{"compound": "N on O's site with added H near the interface of amorphous SiO2 on amorphous InGaZnO4", "system": "6.5 Å into the amorphous InGaZnO4 from interface 1", "method": "DFT-HSE06", "remark": "one site in one model; one charge is only metastable; the glass itself may hold the carrier; the passivant doesn't stay bonded at the defect; includes a wider rearrangement of the stack; an unsure charge correction; this method missed its lab check", "transition level above valence band of amorphous InGaZnO4 (+5/+4) [eV]": 3.34}
{"compound": "N-on-O substitutional defect near the amorphous Al₂O₃/amorphous InGaZnO₄ heterointerface", "system": "2.6 Å from interface 2 in a-Al₂O₃, coordinated by 2 Al", "method": "DFT-r2SCAN", "remark": "one site in one model; the glass itself may hold the carrier; its depth differs with its charge; the same calculation in HSE06 missed its lab check", "transition level above valence band of amorphous InGaZnO4 (+1/0) [eV]": 0.92}